First-principles data

With WC, we obtain for Zn2Si2P3Sb [C2] (remark: doubtful: it includes the strain energy of another functional's geometry) a formation energy of -0.19 eV atom⁻¹. Calculations on C2N2O6S2 [C2/c] with rVV10 yield a formation energy of -0.64 eV atom⁻¹. Calculations on trigonal CsKTeF6 [#149] with SevenNet-l3i5 (machine-learned potential) yield a formation energy of -2.54 eV atom⁻¹. With r²SCAN+D3(BJ), we obtain for monoclinic C3Br5AuClN [#11] a formation energy of 0.06 eV atom⁻¹. With DFT (PBEsol), we obtain for cubic NaPbCoH6 [#216] a formation energy of -0.07 eV atom⁻¹. Calculations on rhombohedral Sc4AgNi2Cd [#166] with PET-OMat-S (machine-learned potential) yield a formation energy of -0.31 eV atom⁻¹. Calculations on orthorhombic Ni2S2ClI [#25] with hybrid DFT (HSE06) (remark: doubtful: it includes the strain energy of another functional's geometry) yield a formation energy of -0.37 eV atom⁻¹. With r²SCAN+rVV10, we obtain for trigonal HfSn4S8Se2 [#156] a formation energy of -0.79 eV atom⁻¹. Calculations on cubic ordered PdSi1.5Ge0.5 [#224] with DFT (LDA) (remark: doubtful: it includes the strain energy of another functional's geometry) yield a formation energy of -0.26 eV atom⁻¹. Calculations on monoclinic RuFeP4 [#10] with hybrid DFT (HSE06) yield a formation energy of -0.53 eV atom⁻¹. Calculations on GaAl6NSb6 [Cm] with DFT (PBEsol) yield a formation energy of -0.13 eV atom⁻¹. With optPBE-vdW, we obtain for monoclinic CsK2Cr3Te6 [#12] (FM spin arrangement) (remark: doubtful: it includes the strain energy of another functional's geometry) a formation energy of -0.57 eV atom⁻¹.